crystal & space group & functional & cell parameter a [Å] & unit cell dimension b [Å] & c [Å] & unit cell parameter beta [°] \\
\hline
AlI3 & P21/c & DFT-LDA & 9.314 & 5.840 & 11.520 & 107.77 \\